r²SCAN ΔSCF predicts that an O atom (neighbours Ga at 1.86 Å (which has 4 O), Ga at 1.88 Å (4 O), In at 2.20 Å (5 O); 2.41 Å from the defect) at an O vacancy (charge +2; the missing O was bonded to 2 Ga and 1 Zn; nearest metals Ga at 1.6 Å, Zn at 1.9 Å, Zn at 2.5 Å, Ga at 2.8 Å and Zn at 3.1 Å) in non-crystalline InGaZnO₄ (remark: not checked against measurements; a learned potential made the glass; includes a lasting rearrangement of the glass; without the cell's charged background, about 0.2 eV higher per unit of positive charge) has an O 1s chemical shift in binding energy, referenced to the average of all O sites in the defect-free film of 0.47 eV.

PBEsol ΔSCF on r²SCAN geometries gives substitutional Si on the Ge site complexed with the O vacancy (Si_Ge–V_O) in rutile GeO₂ (charge +2, atom: O with 1 Si at 1.65 Å and 2 Ge at 1.89 Å, 1.7 Å from the defect) (remark: such values missed their lab check) a binding-energy shift of the O 1s photoemission peak from its position in the defect-free material of 1.35 eV.

r²SCAN ΔSCF gives Pd on Al's site in α-Al2O3 (R-3c) (charge -3, atom: O with 3 Al at 1.76 to 1.82 Å and 1 Pd at 2.10 Å, 2.1 Å from the defect) (remark: such values missed their lab check) a binding-energy shift of the O 1s photoemission peak from its position in the defect-free material of -2.15 eV, an initial-state term of ΔEB(O 1s) (defective minus perfect crystal) of -2.02 eV and a final-state contribution to the O 1s core-level shift relative to the perfect crystal of -0.13 eV.

HSE06 ΔSCF gives an O atom (bonded to 4 Zr at 2.12 to 2.29 Å; 4.4 Å into the amorphous ZrO2 from the interface) in a stack of a-ZrO₂ on a-Al₂O₃ (remark: atoms' shifts narrowly missed their lab check; one small model of the interface) an O 1s binding energy shift relative to the average inside the amorphous ZrO₂ of 0.31 eV.